Simulation summary

We ran DFT-r2SCAN on a complex of a B substitutional on Ge and an O interstitial (B_Ge–O_i) in zincblende Si0.5Ge0.5 [F-43m, cubic] (an ordered alloy, charge -1, Cs symmetry, local vibrational mode: the 6th highest of 11, mostly of atoms other than the defect's O and B) and found that its harmonic frequency is 422 1/cm.

We ran r²SCAN+rVV10 on the band of the twist of CH2 bonded to two C (mixed with the rock of CH3 bonded to C; bend of CH bonded to two C and Ru; one mode per cell) at the reacting site before the step O-H* + O-Ru(EtCp)* → (O)2Ru* + EtCpH (earlier: Ru(EtCp)(dmpd) binds at O-H and loses dmpd as Hdmpd; dmpd = 2,4-dimethylpentadienyl) on amorphous SiO2 with 4.1 OH per nm² (1.5 nm² cell) (remark: such values missed their lab check in r2SCAN+rVV10; one small patch, and a learned potential made the glass) and found that its harmonic vibrational frequency is 1287 1/cm and its harmonic band position after H → D exchange is 981 1/cm.

We ran DFT-PBEsol on the band of the bend of OH bonded to three La (mixed with the bend of OH bonded to Hf and two La; the 3rd highest in wavenumber of 4 such; 6 modes per cell) at the reacting site before the step O-H* + O-HfCl3* → (O)2HfCl2* + HCl (earlier: HfCl4 binds at O-H and loses Cl as HCl) on (0001)-oriented hexagonal La2O3 with a hydroxylated surface (OH coverage: 10.0 nm⁻²) (lateral cell size 1.2 nm²) (remark: such values missed their lab check in r2SCAN+rVV10; one of several forms of this termination) and found that its intensity-weighted ⟨ν̃_harm⟩ is 517 1/cm.

We ran rev-vdW-DF2 on the band of the bend of OH bonded to three Mo (the lower in wavenumber of 2 such; one mode per cell) at the reacting site before the step OH* → O* + H* (earlier: OH is adsorbed alone) on pristine Mo(110) (lateral cell size 1.1 nm²) (remark: such values missed their lab check in r2SCAN+rVV10) and found that its harmonic vibrational frequency is 545 1/cm.